| Compound | System | Functional | Remark | Result |
|---|---|---|---|---|
| elementary step CHCH2CCCH* + * → CH2CCCH* + CH* on Rh(211) | - | rev-vdW-DF2 | - | length of the breaking C-C bond at the TS 1.93 angstrom; magnitude of the imaginary frequency at the transition state in the rigid-slab approximation 396 1/cm; Q_ads^TS (Bader, net) -0.75 e; ΔE_ZPE‡ for the forward reaction -0.07 eV |
| solid Mo(C5H12N2S)2(CO)4 (C5H12N2S has SMILES CN(C)C(=S)N(C)C) | molecular crystal, space group P-1, 2 formula units per primitive cell | rev-vdW-DF2 | this method missed its lab check on differences between like compounds; this functional's sublimation energies depend on the pseudopotentials | magnitude of the static lattice energy (vibrations neglected) 177.8 kJ/mol; enthalpy of sublimation at 298 K, estimated as the static sublimation energy minus 2RT 172.8 kJ/mol; intermolecular cohesive energy (molecules fixed in their crystal conformation) 188.7 kJ/mol; molecular relaxation energy (gas-phase minimum minus isolated molecule at its crystal geometry) -11.0 kJ/mol |
| N_Si defect in a free-standing WSi2N4 monolayer | - | r2SCAN+rVV10 | a further charge may be stable | preferred charge state when the Fermi level lies at the middle of the band gap -1 e |
| adsorbate-free hexagonal La2O3(0001) | surface O atom (bonded to 5 La; 2.0 Å below the adsorbate-free surface's top heavy atom) beside the adsorbed product of the step HfCl4 → HfCl3* + Cl*, coverage 0.83 per nm² | PBEsol ΔSCF on r2SCAN+rVV10 geometries | its lab check passed, but had no case like this; the product may have lower forms; a little less sure, as it converged slowly | O 1s core-level binding energy (CLBE, from the surface's pre-adsorption vacuum level, aligned to one measured peak) 533.22 eV |
| one N atom replacing one O atom in amorphous In-Zn oxide (In:Zn atomic ratio 5:1) | at an O site originally bonded to Zn at 1.87 Å, Zn at 1.91 Å, In at 2.03 Å | r2SCAN | a learned potential made the glass; not checked against measurements, and a related check on crystals missed; a single hole may be bound too weakly; one site in one model; in a larger cell the conduction band may take its electrons | (0/-) thermodynamic transition level below the conduction band edge -0.32 eV; (0/-) thermodynamic transition level above the valence band edge 1.34 eV |
| hawleyite (CdS) | nitrogen in an interstitial position, in the growth that favours it most, with chemical potentials relative to the elements of -1.03 eV for N | r2SCAN with HSE06 band edges | a lower state may be missing; not checked against measurements | formation energy E_f of the defect with charge +2 for a Fermi level at the top of the valence band 3.37 eV; formation energy E_f of the defect with charge +1 for a Fermi level at the top of the valence band 3.20 eV; formation energy E_f of the defect with charge 0 for a Fermi level at the top of the valence band 4.65 eV; formation energy E_f of the defect with charge -1 for a Fermi level at the top of the valence band 7.18 eV; E_form (EF at midgap) 4.26 eV |
| amorphous InGaZnO_x (In/Ga/Zn molar ratio 1/1/4) | O atom (bonded to 4 Zn at 1.92 to 2.06 Å), defect-free, quenched sample 3 | HSE06 on r2SCAN geometries | such values missed their lab check; a learned potential made the glass; the sign means little, as η is near 1 | ¹⁷O C_Q 2.60 MHz |
| gas-phase dissociation ZrCp(NH2)2 → Zr(NH2)2 + Cp | - | r2SCAN-D4//ωB97X-D3(BJ) | not checked against measurements; a ground state's spin is unsure | bond dissociation energy at 0 K 4.42 eV |